In the lab, AlN (P63mc) shows a band gap of 5.9 eV (hexagonal, 293 K). At the PBEsol level, 2H-AlN shows a calculated band-gap energy of 4.11 eV.
According to HSE03, an isolated sheet of MoPBr [No. 186] (1L) (remark: doubtful: the step to a band edge, which was taken from another method's bands, may not hold here) has a calculated band-gap energy of 0.69 eV.
According to PBEsol, Cu3AgBr4 [P-43m] has a calculated band-gap energy of 0.37 eV.
At the r2SCAN+D3(BJ)+SOC level, the (001) surface of rock-salt LuS [Fm-3m] (8.0 Å film) shows a calculated band-gap energy of 0.00 eV.
According to HSEsol, Hf2TiSiO8 [I-4m2] has a calculated band-gap energy of 5.46 eV.
When SiO2 (P3121) is measured, the band gap is 9.0 eV (quartz, approximate). At the PBE0@PBE level, α-quartz SiO<sub>2</sub> [No. 152] shows a calculated band-gap energy of 8.44 eV.
As measured, bulk HfO2 (phase not stated) has a band gap of 5.8 eV (approximate). According to rev-vdW-DF2, the (100) surface of HfO2 [P42/nmc] (10.8 Å film) has a calculated band-gap energy of 3.77 eV.
According to PBE, PtAuSn<sub>8</sub> [No. 21] has a calculated band-gap energy of 0.00 eV.
At the HSE06@PBE level, an isolated sheet of ordered InTe<sub>0.5</sub>Se<sub>0.5</sub> [No. 8] (2-layer-thick film) shows a calculated band-gap energy of 1.42 eV.
In the lab, SnS2 (P-3m1) shows a band gap of 2.27 eV (monolayer). At the r2SCAN+D3(BJ) level, an isolated sheet of 1T-SnS<sub>2</sub> (1L) shows a calculated band-gap energy of 1.97 eV.
According to HSE06, a sheet of Sn3SeS5 [R3] (2 layers) has a calculated band-gap energy of 2.13 eV.
According to HSE06@PBE, ordered AlP<sub>0.8</sub>As<sub>0.2</sub> [No. 44] has a calculated band-gap energy of 2.13 eV.